Simulation summary

1. unsupported (100) nanosheet comprising 6 cationic layers of m-HfO₂ (P21/c), with 1 × (O replaced by 2 Cl) on each face per 27 Å² cell: PBEsol on r2SCAN+rVV10 geometries (remark: not checked against measurements) surface energy σ (mean of both faces, relative to the crystal and free HCl and H2O at 0 K) 1.08 J m-2, E_rel w.r.t. bulk monoclinic P21/c, HCl(g) and H₂O(g) at 0 K 305.1 meV per cation, formation energy of the Cl-substituted slab from the clean slab and HCl with loss of H₂O, per O replaced by 2 Cl (negative if favourable) -1.251 eV, size of the vacuum-level shift from one face to the other 0.00 eV
2. unsupported (1̄11) nanosheet comprising 5 cationic layers of m-Hf₀.₅Zr₀.₅O₂ (P21/c), Hf and Zr in alternate planes, with 3 NH3 taken up on each face per 44 Å² cell: PBEsol on r2SCAN+rVV10 geometries (remark: not checked against measurements) surface energy σ (mean of both faces, relative to the crystal and free NH3 at 0 K) 0.17 J m-2, formation energy relative to monoclinic P21/c bulk and gas-phase NH₃ at 0 K 46.4 meV per cation, energy of adsorption on the initially bare film, per NH₃ (negative when energetically favoured) -0.876 eV
3. tetragonal Al₃Ti [I4/mmm], (213) slab, outer planes as cut: Al/Al/Ti/Al at depths of 0.0/0.4/0.7/1.1 Å, axes: 3.8 × 3.8 × 8.6 Å: r2SCAN+rVV10//rev-vdW-DF2 (remark: not checked against measurements) surface energy σ (at mid-range chemical potentials) 1.89 J m-2
4. a free-standing (01-12) film of 8 cation layers cut from α (corundum, R-3c) Al2O3, indexed on a 4.8 × 4.8 × 13.0 Å cell, with 1 HCl taken up on each face per 24 Å² cell: LDA on r2SCAN+rVV10 geometries (remark: not checked against measurements) surface energy σ (mean of both faces, relative to the crystal and free HCl at 0 K) 0.64 J m-2, relative energy (bulk R3̄c corundum plus free HCl at 0 K taken as zero) 120.5 meV per cation, energy of adsorption on the initially bare film, per HCl (negative when energetically favoured) -2.122 eV
5. substrate-free ultrathin film of anatase-type TiO₂ (parent space group I41/amd, (100) orientation, 8 cation layers), at +2% biaxial strain, bare: LDA on r2SCAN+rVV10 geometries (remark: not checked against measurements) surface energy σ (mean of both faces, relative to the equally strained crystal) 0.94 J m-2, size of the vacuum-level shift from one face to the other 0.00 eV
6. freestanding (101)-oriented ZrO₂ thin film 8 cation layers thick, cut from the ferroelectric orthorhombic Pca2_1 phase, polar axis c, with 1 × (Cl⁻ added on the positive face and H⁺ added on the negative face) per 37 Å² cell: one-shot HSE06 on r2SCAN+rVV10 orbitals and geometries (remark: not checked against measurements) surface energy σ (mean of both faces, relative to the crystal and free HCl at 0 K) 1.05 J m-2, formation energy relative to monoclinic P21/c bulk and gas-phase HCl at 0 K 365.2 meV per cation, relative energy of the parent bulk polymorph, referenced to bulk monoclinic P21/c 62.4 meV per cation, reaction energy ΔE per +/− charge pair deposited on the surfaces of the adsorbate-free slab, with HCl as reactant (negative if downhill) -3.394 eV
7. substrate-free film of 10 cation planes cut parallel to (110) from a halite-type MgO crystal (Fm-3m), 2×2 cell, with 5 HF taken up on each face per 50 Å² cell: PBEsol on r2SCAN+rVV10 geometries (remark: not checked against measurements) surface energy σ (mean of both faces, relative to the crystal and free HF at 0 K) -1.60 J m-2, energy relative to the bulk rock salt (Fm-3m) phase and free HF at 0 K -247.0 meV per cation, energy of adsorption on the initially bare film, per HF (negative when energetically favoured) -2.452 eV
8. free-standing fluorite (Fm-3m) CeO₂(100) slab with 5 cation layers, bare: HSE06 on r2SCAN+rVV10 geometries (remark: not checked against measurements) surface energy σ (mean of both faces) 1.52 J m-2, energy relative to the bulk cubic (fluorite, Fm-3m) phase 557.2 meV per cation, size of the vacuum-level shift from one face to the other 0.01 eV
9. β-Ga₂O₃(100) slab in vacuum (6 cation layers, bulk space group C2/m), indexed on a 12.2 × 3.0 × 5.8 Å cell, 2×1 cell, with 1 NH3 taken up on each face per 35 Å² cell: PBEsol on r2SCAN+rVV10 geometries (remark: not checked against measurements) surface energy σ (mean of both faces, relative to the crystal and free NH3 at 0 K) 0.22 J m-2, energy relative to the bulk β (C2/m) phase and free NH3 at 0 K 41.2 meV per cation, energy of adsorption on the initially bare film, per NH₃ (negative when energetically favoured) -0.807 eV
10. cubic CoSi [P2₁3], (310) slab, outer planes as cut: Si/Co/Co/Si at depths of 0.0/0.1/0.2/0.3 Å: rev-vdW-DF2 (remark: not checked against measurements) surface energy σ 2.27 J m-2
11. WSi2, (3 2 -1) surface, C11b structure, unreconstructed, vicinal to (110), lowest-energy edge termination in PBEsol at midway chemical potentials, whose least coordinated atom is Si with 5 neighbours, stoichiometric: GGA-PBEsol (remark: not checked against measurements) surface energy σ 2.65 J m-2
12. ZrAl3 [I4/mmm], (112) surface, outer planes as cut: AlZr/Al2/AlZr/Al2 at depths of 0.0/0.7/1.4/2.1 Å, axes: 4.0 × 4.0 × 17.3 Å: RPBE//rev-vdW-DF2 (remark: not checked against measurements) surface energy σ (at mid-range chemical potentials) 1.66 J m-2
13. hexagonal VSi₂ [P6₂22], (101̄0) slab, outer planes as cut: V2/Si/Si2/V at depths of 0.0/0.7/1.3/2.0 Å: r2SCAN+rVV10//rev-vdW-DF2 (remark: not checked against measurements) surface energy σ (at mid-range chemical potentials) 3.45 J m-2
14. orthorhombic HfSi [Pnma], (111) slab, outer planes as cut: Hf/Si/Si/Hf at depths of 0.0/0.7/1.0/1.7 Å, axes: 6.9 × 3.8 × 5.2 Å: RPBE//rev-vdW-DF2 (remark: not checked against measurements) surface energy σ 2.01 J m-2
15. wurtzite AlN (101̄0) slab model (space group P63mc, 4 cation layers, no substrate), bare: r2SCAN on r2SCAN+rVV10 geometries (remark: not checked against measurements) surface energy σ (mean of both faces) 2.44 J m-2, energy referenced to the bulk hexagonal wurtzite (P63mc) crystal 588.1 meV per cation, size of the vacuum-level shift from one face to the other 0.01 eV
16. tetragonal CuAl₂ [I4/mcm], (301) slab, outer planes as cut: Al/Al/Cu/Al at depths of 0.0/0.1/0.5/0.9 Å, axes: 6.0 × 6.0 × 4.9 Å: rev-vdW-DF2 (remark: not checked against measurements) surface energy σ (at mid-range chemical potentials) 1.38 J m-2, surface energy σ (Al-poor limit) 1.39 J m-2, surface energy σ (Al-rich limit) 1.37 J m-2